Crystal  Symmetry  measured  Theory  Remark  Result
AlB2-type ScB2  -  Debye temperature 790 K (AlB2 type, calorimetric, corrected value from low-temperature heat capacity)  DFT-r2SCAN  -  upper limit of the phonon spectrum 799 1/cm; average phonon frequency 488 1/cm; first-moment Debye temperature 937 K; largest phonon DOS gap 0 1/cm; E_ZPE 90.8 meV atom⁻¹; specific heat at constant volume at 298 K 0.720 J g⁻¹ K⁻¹
tetragonal RhFeMgO4  No. 91  -  r²SCAN+U  -  upper limit of the phonon spectrum 654 1/cm; frequency of the uppermost LO branch as q → 0 642 1/cm; average phonon frequency 385 1/cm; first-moment Debye temperature 738 K; largest phonon DOS gap 0 1/cm; E_ZPE 71.5 meV atom⁻¹
CsCl-type PdMg  -  -  DFT-r2SCAN  -  upper limit of the phonon spectrum 315 1/cm; average phonon frequency 181 1/cm; first-moment Debye temperature 347 K; largest phonon DOS gap 88 1/cm; E_ZPE 33.7 meV atom⁻¹; specific heat at constant volume at 298 K 0.354 J g⁻¹ K⁻¹
hexagonal W5N6  No. 193  -  DFT-r2SCAN  -  upper limit of the phonon spectrum 715 1/cm; average phonon frequency 414 1/cm; first-moment Debye temperature 794 K; largest phonon DOS gap 212 1/cm; E_ZPE 77.0 meV atom⁻¹; specific heat at constant volume at 298 K 0.193 J g⁻¹ K⁻¹
CaNi2O4  P2/c  -  r²SCAN+U  -  upper limit of the phonon spectrum 673 1/cm; frequency of the uppermost LO branch as q → 0 673 1/cm; average phonon frequency 374 1/cm; first-moment Debye temperature 717 K; largest phonon DOS gap 0 1/cm; E_ZPE 69.6 meV atom⁻¹
Ba2La2Se5  Cmce  -  r²SCAN+rVV10  -  upper limit of the phonon spectrum 212 1/cm; frequency of the uppermost LO branch as q → 0 212 1/cm; average phonon frequency 111 1/cm; first-moment Debye temperature 213 K; largest phonon DOS gap 0 1/cm; E_ZPE 20.7 meV atom⁻¹
chalcopyrite ZnGeP2  I-42d  Debye temperature 420 K (chalcopyrite)  DFT-r2SCAN  -  upper limit of the phonon spectrum 401 1/cm; frequency of the uppermost LO branch as q → 0 401 1/cm; average phonon frequency 246 1/cm; first-moment Debye temperature 471 K; largest phonon DOS gap 62 1/cm; E_ZPE 45.7 meV atom⁻¹
bixbyite Tm2O3  -  Debye temperature 365.6 K (Mn2O3 type, polycrystal, 293 K, from elastic constants, 96% dense)  DFT-r2SCAN  -  upper limit of the phonon spectrum 627 1/cm; frequency of the uppermost LO branch as q → 0 623 1/cm; average phonon frequency 316 1/cm; first-moment Debye temperature 607 K; largest phonon DOS gap 60 1/cm; E_ZPE 58.8 meV atom⁻¹
tetragonal BiCa2SrN  No. 123  -  r²SCAN+rVV10  -  upper limit of the phonon spectrum 465 1/cm; frequency of the uppermost LO branch as q → 0 407 1/cm; average phonon frequency 177 1/cm; first-moment Debye temperature 340 K; largest phonon DOS gap 0 1/cm; E_ZPE 33.0 meV atom⁻¹
hexagonal In2Zn2S5  No. 186  -  r²SCAN+rVV10  -  upper limit of the phonon spectrum 410 1/cm
K2S3  Cmc21  -  r²SCAN+rVV10  -  upper limit of the phonon spectrum 468 1/cm; frequency of the uppermost LO branch as q → 0 468 1/cm; average phonon frequency 173 1/cm; first-moment Debye temperature 332 K; largest phonon DOS gap 192 1/cm; E_ZPE 32.1 meV atom⁻¹
LiErW2O8  P2/c  -  DFT-r2SCAN  -  upper limit of the phonon spectrum 936 1/cm; frequency of the uppermost LO branch as q → 0 936 1/cm; average phonon frequency 383 1/cm; first-moment Debye temperature 735 K; largest phonon DOS gap 17 1/cm; E_ZPE 71.3 meV atom⁻¹
Ca3Ga3TaSi2O14  P321  -  DFT-r2SCAN  -  upper limit of the phonon spectrum 1041 1/cm; frequency of the uppermost LO branch as q → 0 1039 1/cm; average phonon frequency 407 1/cm; first-moment Debye temperature 781 K; largest phonon DOS gap 75 1/cm; E_ZPE 75.7 meV atom⁻¹
skutterudite RhSb3  -  -  DFT-r2SCAN  may be too low, without LO-TO splitting  upper limit of the phonon spectrum 232 1/cm
cubic Zr2Ac2O7  No. 227  -  DFT-r2SCAN  -  upper limit of the phonon spectrum 718 1/cm; average phonon frequency 300 1/cm; first-moment Debye temperature 575 K; largest phonon DOS gap 102 1/cm; E_ZPE 55.8 meV atom⁻¹; specific heat at constant volume at 298 K 0.300 J g⁻¹ K⁻¹
cubic Sc2O3  -  -  DFT-r2SCAN  -  upper limit of the phonon spectrum 719 1/cm; frequency of the uppermost LO branch as q → 0 719 1/cm; average phonon frequency 378 1/cm; first-moment Debye temperature 726 K; largest phonon DOS gap 25 1/cm; E_ZPE 70.4 meV atom⁻¹